Computed values

Compound & Space group & System & Method & Remark & Result \\
\hline
LiLa4NiO8 & Cmmm & - & DFT (r2SCAN) & - & ΔE_f -3.12 eV/atom \\
ZnMn2S4 & Fd-3m & - & DFT (r2SCAN) & - & energy cost of the most favourable interchange of two atoms of different species 0.60 eV \\
KInO2 & R-3m & - & hybrid DFT (HSE06) & - & calculated bandgap energy 3.81 eV \\
Ba5Sc6O14 & Cmc21 & (110)-oriented surface & DFT (r2SCAN) & - & surface energy 0.95 J/m² \\
Ta4NbSi3 & I4/mcm & - & DFT (r2SCAN) & - & atomic volume 15.8 Å^3/atom \\
K2AgVSe4 & Fddd & - & r2SCAN+rVV10 & - & density ρ 4.10 g/cm3; decomposition energy (negative if stable) -21 meV per atom; E_coh per atom 3.58 eV/atom \\
Sc3Ni2Al4 & P-6 & (20-21)-oriented surface, no spin & DFT (r2SCAN) & - & surface energy 1.77 J/m² \\
Ba2Fe6O11 & Pnnm & - & r2SCAN+U & - & ΔE_f -2.04 eV/atom \\
MnFe6Ga6 & R-3m & - & DFT (r2SCAN) & the magnetic order is undecided & total magnetic moment per atom 1.40 μ_B/atom \\
2H-AgGaO2 & P63/mmc & (10-10) surface & DFT (r2SCAN) & - & ionization potential (IP) 5.59 eV \\
Cu8Ga7RuO16 & P1 & - & DFT (r2SCAN) & the magnetic order is undecided & total magnetic moment per atom 0.03 μ_B/atom \\
Zr18N & P-3m1 & no spin & DFT (r2SCAN) & - & atomic volume 22.5 Å^3/atom \\